compound & symmetry & case & functional & DOS within ~0.2 eV of E$_{F}$ [states/eV per atom] & avg. Fermi velocity v$_{F}$ [10⁵ m/s] \\
\hline
cubic ordered NiSi$_{0.5}$Ge$_{0.5}$ & Fm$\bar{3}$m, no. 225 & P = 4 GPa & PBEsol & 0.384 & 6.474 \\